Compound & Symmetry & System & Functional & Remark & Result & experiment \\
\hline
Ag₃AsS₄ (silver thioarsenate) & Pmn2₁, orthorhombic & (100) biaxial strain, ε∥ = +2%, ε⊥ = 0 & r²SCAN & - & hole conductivity effective mass (directional harmonic mean) 0.951 m_0; strain energy Es 6.434 meV per atom; average of the two in-plane principal stresses (tension taken as positive) 2.278 GPa & - \\
NiPS3 & C2/m & +3% uniaxial strain along [100], other dimensions held & LDA & doubtful: the gap is so narrow that the bands may be inverted & hole conductivity effective mass (directional harmonic mean) 0.710 m_0 & - \\
S₂As₂O₉ & P2₁/c, monoclinic & under 1 GPa & r²SCAN+D3(BJ)+SOC & - & hole conductivity effective mass (directional harmonic mean) 2.269 m_0 & - \\
chalcopyrite zinc silicon arsenide & - & uniaxial strain ε = +3.6% along [001] & N12 & - & hole conductivity effective mass (directional harmonic mean) 0.155 m_0 & - \\
MgHg3S4 & P-43m & - & r²SCAN & - & hole conductivity effective mass (directional harmonic mean) 0.266 m_0; G_Hill 15.74 GPa; Young's modulus E in the Hill approximation 43.35 GPa; elastic tensor component C11 70.15 GPa; elastic tensor component C12 53.01 GPa & - \\
HfSeH2 & R3m & - & GLLB-SC & - & hole conductivity effective mass (directional harmonic mean) 0.541 m_0 & - \\
ordered CsLaS₀.₅Se₁.₅ & P3m1, trigonal & - & PBEsol+D3(BJ) & - & hole conductivity effective mass (directional harmonic mean) 0.851 m_0 & - \\
In₄Al₃P₆Sb & R3m, rhombohedral & keeping the In₄Ga₃P₆Sb lattice & PBEsol & - & hole conductivity effective mass (directional harmonic mean) 0.262 m_0; G_Hill 34.62 GPa; Young's modulus E in the Hill approximation 89.18 GPa; elastic tensor component C11 122.6 GPa; elastic tensor component C12 46.55 GPa & - \\
Na₃Cl₂Br & P3̄m1, trigonal & - & TPSS & - & hole conductivity effective mass (directional harmonic mean) 1.188 m_0 & - \\
ordered CsMg₀.₅Cd₀.₅Sb₀.₇₅As₀.₂₅ & Fmm2, orthorhombic & under 1 GPa & MS-B86bl & - & hole conductivity effective mass (directional harmonic mean) 0.405 m_0 & - \\
C₁₈H₄F₄N₄S₄ & P1̄, triclinic & under 1 GPa & r²SCAN+rVV10 & - & hole conductivity effective mass (directional harmonic mean) 1.457 m_0 & - \\
Sr₂Y₂O₅ & P4/mmm, tetragonal & - & v2-sregTM & doubtful & hole conductivity effective mass (directional harmonic mean) 1.291 m_0 & - \\
CdBe3Se2Te2 & R3m & - & PBEsol & - & hole conductivity effective mass (directional harmonic mean) 0.302 m_0 & - \\
MgNb₂S₄ & Pnnm, orthorhombic & - & SOGGA & - & hole conductivity effective mass (directional harmonic mean) 0.544 m_0 & - \\
CsKPdSi₂ & P3m1, trigonal & keeping the CsRbPdSi₂ lattice & PBEsol & doubtful & hole conductivity effective mass (directional harmonic mean) 0.521 m_0 & - \\
ordered Zr₀.₇₅Ti₀.₂₅S₂ & P4̄3m, cubic & - & WC & doubtful & hole conductivity effective mass (directional harmonic mean) 0.869 m_0 & - \\
LiCd₂GaSe₄ & I4̄, tetragonal & - & LDA & - & hole conductivity effective mass (directional harmonic mean) 0.332 m_0; G_Hill 16.73 GPa; Young's modulus E in the Hill approximation 45.16 GPa; elastic tensor component C11 65.34 GPa; elastic tensor component C12 45.09 GPa & - \\
ordered In₀.₆Al₀.₃Ga₀.₁P & Pm, monoclinic & (100) biaxial strain, ε∥ = -4.5%, ε⊥ = 0 & PBEsol & - & hole conductivity effective mass (directional harmonic mean) 0.254 m_0; strain energy Es 58.16 meV per atom; average of the two in-plane principal stresses (tension taken as positive) -9.651 GPa & - \\
InGaZnO₄ (IGZO) & R3m, rhombohedral & under biaxial strain of +0.5% in the (101̄0) plane & PBEsol+D3 & doubtful & hole conductivity effective mass (directional harmonic mean) 1.130 m_0 & - \\
Ga₄Sb₃PS₄ & Cm, monoclinic & - & BEEF-vdW & doubtful & hole conductivity effective mass (directional harmonic mean) 0.551 m_0 & - \\
RbGdTe₂ & R3̄m, rhombohedral & - & LDA+U+SOC & - & hole conductivity effective mass (directional harmonic mean) 0.239 m_0; maximum spin magnetic moment on a single atom 6.850 μ_B; largest absolute orbital contribution to an atom's magnetic moment 0.012 μ_B & - \\
chalcopyrite copper aluminum ditelluride & - & - & GLLB-SC & - & hole conductivity effective mass (directional harmonic mean) 0.358 m_0 & - \\
ordered YSc₀.₅In₀.₅N₂ & Pmmm, orthorhombic & - & r²SCAN & - & hole conductivity effective mass (directional harmonic mean) 0.437 m_0 & - \\
Au₂Bi₂ZrO₄Se₂ & I4/mmm, tetragonal & - & rev-vdW-DF2 & - & hole conductivity effective mass (directional harmonic mean) 0.523 m_0 & - \\
ordered Ba₀.₂₅Sr₀.₅Ca₀.₂₅Te & P2/m, monoclinic & - & r²SCAN & - & hole conductivity effective mass (directional harmonic mean) 0.384 m_0; G_Hill 21.55 GPa; Young's modulus E in the Hill approximation 53.58 GPa; Poisson's ratio from the Hill-averaged bulk and shear moduli 0.243; longitudinal wave velocity of the polycrystalline aggregate 3.676 km s⁻¹ & - \\
In2Si2O7 & P21/m & on the lattice of Y2Si2O7 & r²SCAN & doubtful & hole conductivity effective mass (directional harmonic mean) 4.394 m_0 & - \\
C5H10N2S2 & C2/c & - & r²SCAN+D3(BJ) & - & hole conductivity effective mass (directional harmonic mean) 2.924 m_0 & - \\
fcc Ar & Fm-3m & - & LDA & - & hole conductivity effective mass (directional harmonic mean) 1.834 m_0; G_Hill 3.29 GPa; Young's modulus E in the Hill approximation 8.56 GPa; elastic tensor component C11 9.80 GPa; elastic tensor component C12 5.90 GPa & shear modulus = 1 GPa (solid, 76.8 K, Hill average of single-crystal elastic constants), Young's modulus = 2.6 GPa (solid, 76.8 K, Hill average of single-crystal elastic constants), C11 = 2.77 GPa (solid, single crystal, 80 K), C12 = 2.39 GPa (fcc, 10 K) \\
Mg2C3 & Pnnm & +1% biaxial strain in the (001) plane & rSCAN & doubtful & hole conductivity effective mass (directional harmonic mean) 1.237 m_0 & - \\
Mg2Hg2ZnS5 & R3m & - & PBEsol & - & hole conductivity effective mass (directional harmonic mean) 0.272 m_0 & - \\
Hf₂SnS₅Se & P3m1, trigonal & under biaxial strain of +1.5% in the (0001) plane & TASK & - & hole conductivity effective mass (directional harmonic mean) 0.388 m_0 & - \\
SnC₂N₂Se₂ & P1̄, triclinic & under 2 GPa & rev-vdW-DF2 & doubtful & hole conductivity effective mass (directional harmonic mean) 0.812 m_0 & - \\